First-principles data

According to PBE+D3(BJ), In5GaTe2Se4 (space group P3m1) (+1.5% uniaxial strain along [11-20]) has an atomic volume of 30 A^3/atom.

At the DFT-PBEsol level, orthorhombic HfN5V4 (space group Immm) shows a theoretical density of 8.205 g/cm³, a mean NN distance of 2.028 angstrom, a cell parameter a of 2.959 angstrom, a b-axis lattice constant of 4.172 angstrom, a c of 14.83 angstrom and an average V-site bond length (6 nearest neighbors) of 2.082 angstrom.

At the PET-MAD-S 1.6 (machine-learned potential) level, tetragonal CdSSeSn (space group P4/mmm) shows an atomic volume of 24 A^3/atom.

According to DFT (LDA), Ag (space group Fm-3m) has a mean density of states in a window of roughly ±0.2 eV centred on EF of 0.263 states/eV per atom and a Fermi-surface average of vF of 14.20 10⁵ m/s.

At the rVV10 level, rhombohedral PbSc2Te4 (space group R-3m) shows a lowest optical phonon frequency at Γ (imaginary shown as negative) of 38.88 cm-1.

According to LDA (VWN)+SOC, orthorhombic platinum monogermanide has a mean density of states in a window of roughly ±0.2 eV centred on EF of 0.269 states/eV per atom.

According to revPBE, hexagonal HfN2Ti (space group P-6m2) (remark: doubtful) has a Fermi-surface average of vF of 4.615 10⁵ m/s.

According to DFT (LDA), trigonal Al3As2Sb (space group P3m1) has an enthalpy of formation of -0.4 eV/atom.

According to DFT-PBEsol, TaNbW2S8 (space group Pm) has a mean density of states in a window of roughly ±0.4 eV centred on EF of 0.487 states/eV per atom.

According to DFT-r2SCAN, rhombohedral Cd2MgO4Zn (space group R3m) has an enthalpy of formation of -1.7 eV/atom.

At the DFT-PBE level, monoclinic Ga3Ir2La2Sb3 (space group Cm) ((001) biaxial strain, ε = -1%) shows a cell parameter a of 11.53 angstrom, a b-axis lattice constant of 4.598 angstrom, a c of 9.365 angstrom, a theoretical density of 8.899 g/cm³, a mean NN distance of 2.656 angstrom and a shortest Ir–neighbor distance in the first coordination shell of 2.428 angstrom.

At the DFT-r2SCAN level, D022 vanadium trialuminide ((001) biaxial strain, ε = +1.2%) shows a strain component in the direction normal to (001) of -0.447 %.